- 4H-silicon carbide, Cr replacing C, 4H polytype, quasi-cubic C site, neutral charge state with 2 unpaired electrons, Cr relaxed off-site into an interstitial–vacancy-like pair, defect concentration 1 × 10²⁰ cm⁻³: HSE06 (partly with r2SCAN force constants) + T-matrix and Boltzmann transport (remark: the same calculation in r2SCAN missed its lab check; leaves out scattering by the defect's spin or reorientation; from a small supercell, whose images affect the defect strongly) average phonon-defect relaxation rate 1/τ at 2 THz, mass mismatch only 0.16 ns⁻¹, average phonon-defect relaxation rate 1/τ at 3 THz, mass mismatch only 0.93 ns⁻¹, average phonon-defect relaxation rate 1/τ at 4 THz, mass mismatch only 3.7 ns⁻¹, average phonon-defect relaxation rate 1/τ at 6 THz, mass mismatch only 44 ns⁻¹, average phonon-defect relaxation rate 1/τ at 8 THz, mass mismatch only 110 ns⁻¹, average phonon-defect relaxation rate 1/τ at 12 THz, mass mismatch only 45 ns⁻¹
- wurtzite InN (P63mc), Zr on In's site, charge +1, no free-carrier scattering, 1e20 defects/cm³: r2SCAN + T-matrix and Boltzmann transport (remark: this method missed its lab check on dopants that give free carriers) average phonon-defect relaxation rate 1/τ at 0.5 THz, mass mismatch only 0.00085 ns⁻¹, average phonon-defect relaxation rate 1/τ at 1 THz, mass mismatch only 0.014 ns⁻¹, average phonon-defect relaxation rate 1/τ at 1.5 THz, mass mismatch only 0.074 ns⁻¹, average phonon-defect relaxation rate 1/τ at 2 THz, mass mismatch only 0.27 ns⁻¹, average phonon-defect relaxation rate 1/τ at 3 THz, mass mismatch only 3.2 ns⁻¹, average phonon-defect relaxation rate 1/τ at 4 THz, mass mismatch only 5.9 ns⁻¹
- B4 zinc oxide, vanadium replacing Zn, charge state +1, 2 unpaired electrons, free-carrier scattering neglected, defect concentration 1 × 10²⁰ cm⁻³: HSE06 (partly with r2SCAN force constants) + T-matrix and Boltzmann transport (remark: the same calculation in r2SCAN missed its lab check on dopants that give free carriers; leaves out scattering by the defect's spin or reorientation) average phonon-defect relaxation rate 1/τ at 1.5 THz, mass mismatch only 0.040 ns⁻¹, average phonon-defect relaxation rate 1/τ at 2 THz, mass mismatch only 0.13 ns⁻¹, average phonon-defect relaxation rate 1/τ at 3 THz, mass mismatch only 1.5 ns⁻¹, average phonon-defect relaxation rate 1/τ at 4 THz, mass mismatch only 4.0 ns⁻¹
- diamond (carbon), W on a lattice site, 1E20 defects/cm3 of charge +2, W relaxes away from the ideal site, phonon scattering by carriers not included: HSE06 (partly with r2SCAN force constants) + T-matrix and Boltzmann transport (remark: the same calculation in r2SCAN missed its lab check on dopants that give free carriers; from a small supercell, whose images affect the defect strongly) average phonon-defect relaxation rate 1/τ at 4 THz, mass mismatch only 24 ns⁻¹, average phonon-defect relaxation rate 1/τ at 6 THz, mass mismatch only 1300 ns⁻¹, average phonon-defect relaxation rate 1/τ at 8 THz, mass mismatch only 270 ns⁻¹, average phonon-defect relaxation rate 1/τ at 12 THz, mass mismatch only 78 ns⁻¹, average phonon-defect relaxation rate 1/τ at 16 THz, mass mismatch only 55 ns⁻¹, average phonon-defect relaxation rate 1/τ at 24 THz, mass mismatch only 75 ns⁻¹
- rhombohedral indium gallium zinc oxide (ZnInGaO4) (R3m), S replacing O, ordered structure, O site coordinated by 1 Ga and 3 Zn, neutral charge state, defect concentration 1×10²⁰ cm⁻³: PBEsol (partly with r2SCAN force constants) + T-matrix and Boltzmann transport (remark: the same calculation in r2SCAN missed its lab check; the real, disordered material conducts heat much less well) average phonon-defect relaxation rate 1/τ at 1.5 THz, mass mismatch only 0.031 ns⁻¹
- diamond cubic silicon, S on a lattice site, charge state 0, 1×10²⁰ defects per cm³: PBEsol (partly with r2SCAN force constants) + T-matrix and Boltzmann transport (remark: the same calculation in r2SCAN missed its lab check; rough, as its electronic state depends on the k-points; the force constants are rough; sensitive to a small gap between the defect's levels) average phonon-defect relaxation rate 1/τ at 1 THz, mass mismatch only 0.00066 ns⁻¹, average phonon-defect relaxation rate 1/τ at 1.5 THz, mass mismatch only 0.0037 ns⁻¹, average phonon-defect relaxation rate 1/τ at 2 THz, mass mismatch only 0.014 ns⁻¹, average phonon-defect relaxation rate 1/τ at 3 THz, mass mismatch only 0.19 ns⁻¹, average phonon-defect relaxation rate 1/τ at 4 THz, mass mismatch only 1.0 ns⁻¹, average phonon-defect relaxation rate 1/τ at 6 THz, mass mismatch only 1.0 ns⁻¹
- diamond-cubic Ge (Fd-3m), Ni on Ge's site, neutral, 1e20 defects/cm³: PBEsol (partly with r2SCAN force constants) + T-matrix and Boltzmann transport (remark: the same calculation in r2SCAN missed its lab check; rough, as its electronic state depends on the k-points; the host's gap nearly or wholly closes in this functional; rough, as an atom is too loosely held to be harmonic; the force constants are rough) average phonon-defect relaxation rate 1/τ at 0.5 THz, mass mismatch only 0.00051 ns⁻¹, average phonon-defect relaxation rate 1/τ at 1 THz, mass mismatch only 0.0095 ns⁻¹, average phonon-defect relaxation rate 1/τ at 1.5 THz, mass mismatch only 0.081 ns⁻¹, average phonon-defect relaxation rate 1/τ at 2 THz, mass mismatch only 0.63 ns⁻¹, average phonon-defect relaxation rate 1/τ at 3 THz, mass mismatch only 1.6 ns⁻¹, average phonon-defect relaxation rate 1/τ at 4 THz, mass mismatch only 0.34 ns⁻¹
- alpha-gallium nitride, Co replacing Ga, 1E20 defects/cc, defect charge +2, free-carrier scattering off: r2SCAN + T-matrix and Boltzmann transport (remark: this method missed its lab check on dopants that give free carriers; the change in the bonds probably reaches beyond the atoms calculated) average phonon-defect relaxation rate 1/τ at 1 THz, mass mismatch only 0.0011 ns⁻¹, average phonon-defect relaxation rate 1/τ at 1.5 THz, mass mismatch only 0.0056 ns⁻¹, average phonon-defect relaxation rate 1/τ at 2 THz, mass mismatch only 0.019 ns⁻¹, average phonon-defect relaxation rate 1/τ at 3 THz, mass mismatch only 0.11 ns⁻¹, average phonon-defect relaxation rate 1/τ at 4 THz, mass mismatch only 0.56 ns⁻¹, average phonon-defect relaxation rate 1/τ at 6 THz, mass mismatch only 3.8 ns⁻¹
- bixbyite indium oxide, Na replacing In, indium site of C2 point symmetry, charge q = -2, scattering from mobile carriers omitted, [defect] = 1 × 10²⁶ m⁻³: HSE06 (partly with r2SCAN force constants) + T-matrix and Boltzmann transport (remark: the same calculation in r2SCAN missed its lab check on dopants that give free carriers; the change in the bonds probably reaches beyond the atoms calculated) average phonon-defect relaxation rate 1/τ at 0.5 THz, mass mismatch only 0.0091 ns⁻¹, average phonon-defect relaxation rate 1/τ at 1 THz, mass mismatch only 0.14 ns⁻¹, average phonon-defect relaxation rate 1/τ at 1.5 THz, mass mismatch only 0.64 ns⁻¹, average phonon-defect relaxation rate 1/τ at 2 THz, mass mismatch only 1.9 ns⁻¹, average phonon-defect relaxation rate 1/τ at 3 THz, mass mismatch only 9.3 ns⁻¹, average phonon-defect relaxation rate 1/τ at 4 THz, mass mismatch only 32 ns⁻¹
- monoclinic gallium oxide, Nb replacing Ga, six-fold coordinated Ga site, charge +1, 1 unpaired spin, without free-carrier scattering, 1e20 cm⁻³: PBEsol (partly with r2SCAN force constants) + T-matrix and Boltzmann transport (remark: the same calculation in r2SCAN missed its lab check on dopants that give free carriers; leaves out scattering by the defect's spin or reorientation) average phonon-defect relaxation rate 1/τ at 1.5 THz, mass mismatch only 0.061 ns⁻¹, average phonon-defect relaxation rate 1/τ at 2 THz, mass mismatch only 0.26 ns⁻¹, average phonon-defect relaxation rate 1/τ at 3 THz, mass mismatch only 1.9 ns⁻¹, average phonon-defect relaxation rate 1/τ at 4 THz, mass mismatch only 7.7 ns⁻¹, average phonon-defect relaxation rate 1/τ at 6 THz, mass mismatch only 4.3 ns⁻¹
- beta-silicon nitride, vanadium replacing Si, 1E20 defects/cc, defect charge +1, free-carrier scattering off: PBEsol (partly with r2SCAN force constants) + T-matrix and Boltzmann transport (remark: the same calculation in r2SCAN missed its lab check on dopants that give free carriers; this method makes the pure crystal's conductivity far too high) average phonon-defect relaxation rate 1/τ at 2 THz, mass mismatch only 0.11 ns⁻¹, average phonon-defect relaxation rate 1/τ at 3 THz, mass mismatch only 0.76 ns⁻¹, average phonon-defect relaxation rate 1/τ at 4 THz, mass mismatch only 2.1 ns⁻¹, average phonon-defect relaxation rate 1/τ at 6 THz, mass mismatch only 20 ns⁻¹, average phonon-defect relaxation rate 1/τ at 8 THz, mass mismatch only 29 ns⁻¹, average phonon-defect relaxation rate 1/τ at 12 THz, mass mismatch only 27 ns⁻¹